Calculated properties

Task: estimate the r²SCAN+rVV10 result for o-ZrO$_{2}$ (Pca2₁, polar) with 3.12% of O sites vacant and uncompensated (lattice-matched to the (111) plane of the polar phase at +2% biaxial strain, in its own lowest-energy orientation, Zr$_{32}$O$_{62}$ supercell).
Answer: average effective coordination number of Zr 6.4, average bond length l$_{av}$ of Zr 2.152 angstrom, average effective coordination number of O 3.4 and average bond length l$_{av}$ of O 2.152 angstrom